{"formula": "wurtzite MgSe", "sg": "P63mc", "xc": "r²SCAN+rVV10", "V/N [Å3/atom]": 26.1}
{"formula": "TmBiO3", "sg": "R3c", "case": "(01-12) surface", "xc": "DFT-r2SCAN", "surface energy [J/m2]": 0.78}
{"formula": "breithauptite (NiSb)", "sg": "P63/mmc", "xc": "r²SCAN+rVV10", "mass density [g cm⁻³]": 8.85, "crystal binding energy relative to isolated atoms [eV per atom]": 4.13, "density of states at the Fermi level [per eV per atom]": 0.417, "experimental value": "density = 8.75 g/cm³ (300 K)"}
{"formula": "ZrNb3", "sg": "Immm, orthorhombic", "xc": "DFT-r2SCAN", "shear modulus [GPa]": 31, "elastic modulus (E) [GPa]": 86, "experimental value": "Nb0.75Zr0.25 (alloy, Im-3m): Young's modulus = 84.8 GPa (polycrystal, 300 K, 0.25 mm wire)"}
{"formula": "Zn8Te7S", "sg": "F-43m", "xc": "HSE06 with spin-orbit coupling where it matters, averaged at 300 K, over all directions", "⟨mh*⟩ (HSE06) [m_0]": 0.47}
{"formula": "Zr2Cr4Si5", "sg": "Ibam, orthorhombic", "case": "(101) facet", "xc": "DFT-r2SCAN", "work function Φ [eV]": 4.06}
{"formula": "GaGeO3", "sg": "P-31m, trigonal", "xc": "DFT-r2SCAN", "shear modulus [GPa]": 64, "elastic modulus (E) [GPa]": 165}
{"formula": "ordered Ga0.5Al1.5O3", "sg": "P-1, triclinic", "case": "interstitial potassium atom", "xc": "r²SCAN, against HSE06's band edges", "donor ionization energy [eV]": 1.12, "ionization energy of the deepest defect level, measured from the nearer band edge [eV]": 1.12}
{"formula": "Ca3Co16MnO32", "sg": "P1, triclinic", "xc": "r²SCAN+U", "calculated energy gap [eV]": 1.20}
{"formula": "Fe6Sn23", "sg": "Fm-3m", "case": "(111) surface", "xc": "DFT-r2SCAN", "remark": "on (111), C next to Fe, O to Sn", "ΔE‡_diss(CO2*, r²SCAN) [eV]": 1.38, "energy barrier for dissociating gaseous CO2 on the surface (r²SCAN) [eV]": 1.296, "r²SCAN co-adsorption energy of adjacent CO2 fragments [eV]": -0.17, "r²SCAN transition state energy for dissociative chemisorption of CO2 [eV]": 1.30}
{"formula": "Sr4Hf3SnO12", "sg": "P-1", "xc": "DFT-HSE06", "calculated energy gap [eV]": 5.93}
{"formula": "MnNi4", "sg": "I4/m, tetragonal", "case": "interstitial neon atom", "xc": "DFT-r2SCAN", "remark": "with the framework broken", "binding energy of a single interstitial Ne atom [eV]": -7.22}
{"formula": "Fe3BO6", "sg": "Pnma, orthorhombic", "xc": "r²SCAN+U", "mass density [g cm⁻³]": 4.74, "decomposition energy (negative if stable) [meV per atom]": 3}
{"formula": "ilmenite CdSnO3", "sg": "R-3", "case": "neutral O vacancy", "xc": "DFT-HSE06", "change in net magnetic moment per vacancy [Bohr magnetons]": 0.00}
{"formula": "Ce3Ni6Si2", "sg": "Im-3m, cubic", "xc": "DFT-r2SCAN", "shear modulus [GPa]": 51, "elastic modulus (E) [GPa]": 132}
{"formula": "Y4Co4Ga", "sg": "C2/m", "xc": "r²SCAN+rVV10", "remark": "the magnetic order is undecided", "net spin moment [Bohr magnetons per atom]": 0.00}
{"formula": "K3In2Te4", "sg": "P1, triclinic", "xc": "r²SCAN+rVV10", "compression modulus [GPa]": 12}
{"formula": "ErAsSe", "sg": "Pnma, orthorhombic", "xc": "DFT-HSE06", "remark": "4f levels left out", "calculated energy gap [eV]": 0.00}
{"formula": "Ac4Pt3Te", "sg": "Amm2, orthorhombic", "xc": "DFT-r2SCAN", "net spin moment [Bohr magnetons per atom]": 0.00}
{"formula": "Ca2Al3Ge", "sg": "R-3m, rhombohedral", "case": "(0001) facet", "xc": "DFT-r2SCAN", "surface energy [J/m2]": 0.81}
{"formula": "ordered Hf0.2Zr0.8N", "sg": "I4/m, tetragonal", "xc": "DFT-r2SCAN", "elongation of the Wulff shape": 1, "flatness of the equilibrium crystal shape": 1, "weighted surface energy of the Wulff shape [J/m2]": 1.59, "formation energy of a 5-nanometer particle [eV per atom]": -1.763, "sphericity (Wulff construction)": 0.81}
{"formula": "Hg7Zn24SnS32", "sg": "Cm", "xc": "r²SCANh", "calculated energy gap [eV]": 1.50}
{"formula": "Li16Mn7WTe8O48", "sg": "P1", "xc": "r²SCAN+U", "net spin moment [Bohr magnetons per atom]": 0.29}
{"formula": "ZrPtGe", "sg": "Pnma, orthorhombic", "xc": "DFT-r2SCAN", "minimum site-exchange energy of two unlike atoms [eV]": 2.53}